At the HSE06 ΔSCF on r2SCAN+rVV10 geometries level, an Al atom (bonded to 3 Br, and to 3 O of the surface) of intact adsorbed AlBr3 on hydroxylated α-Al₂O₃(0001) (15.3 bridging OH/nm²) (coverage 0.73 × 10¹⁴ cm⁻²) (remark: not checked against measurements) shows a shift in Al 2p3/2 core ionisation energy relative to aluminum attached to 3 Br in AlBr₃ gas of -3.56 eV.
At the PBEsol ΔSCF on r2SCAN+rVV10 geometries level, a surface Al atom (bonded to 3 N, and to O of the adsorbate; 0.1 Å above the adsorbate-free surface's top heavy atom) beside reacted H2O (split into OH (on Al) and H (on N)) on bare AlN (10-10) substrate (coverage 1.08 × 10¹⁴ cm⁻²) (remark: its lab check passed, but had no case like this; other products may be lower) shows an EB(Al 2p3/2) − EB(substrate Al 2p3/2) of 0.28 eV.
At the PBEsol ΔSCF on r2SCAN+rVV10 geometries level, a surface Al atom (bonded to 6 Ni and 3 Al, and to O of the adsorbate; 0.2 Å above the adsorbate-free surface's top heavy atom) beside intact adsorbed N2O on bare NiAl (110) substrate (coverage 1.08 × 10¹⁴ cm⁻²) (remark: its lab check passed, but had no case like this; at best metastable, as a reacted form is lower) shows an EB(Al 2p3/2) − EB(substrate Al 2p3/2) of 0.23 eV.
At the RPBE ΔSCF on r2SCAN+rVV10 geometries level, a surface Al atom (bonded to 6 Ru and 3 Al, and to S of the adsorbate; 0.1 Å above the adsorbate-free surface's top heavy atom) beside intact adsorbed SOCl2 on bare RuAl (110) substrate (coverage 1.00 × 10¹⁴ cm⁻²) (remark: its lab check passed, but had no case like this; partly dissociated, with a bond stretched by over 18%; at best metastable, as a reacted form is lower) shows an EB(Al 2p3/2) − EB(substrate Al 2p3/2) of 0.41 eV.
At the PBEsol ΔSCF on r2SCAN+rVV10 geometries level, an Al atom (in C4H10AlO4; bonded to 2 O, and to 2 O of the surface) of the adsorbed product of the step O-AlMe(OiPr)* + O3 → O-Al(OiPr)(OOOMe)* (earlier: AlMe2(OiPr) monomer binds at O-H and loses Me as CH4) on α-cristobalite SiO₂(101) surface with 4.9 single silanol groups per nm² (coverage 0.61 × 10¹⁴ cm⁻²) (remark: not checked against measurements; the product may have lower forms) shows an Al 2p3/2 binding energy shift vs. gaseous dimethylaluminum isopropoxide (reference Al bonded to O and 2 C) of 0.71 eV.
At the RPBE ΔSCF on r2SCAN+rVV10 geometries level, an Al atom (in CH3AlCl; bonded to C and Cl, and to Co and 2 Si of the surface) of reacted AlMe2Cl (split into CH3AlCl (on Co and Si) and CH3 (on Si)) on clean CoSi₂(111) with the surface stacking sequence Si/Co/Si (coverage 0.91 × 10¹⁴ cm⁻²) (remark: not checked against measurements; other products may be lower) shows an Al 2p3/2 binding energy plus the adsorbate-free surface's work function, minus the 2p3/2 binding energy of Al bonded to 2 C and Cl in gaseous AlMe2Cl of -2.10 eV.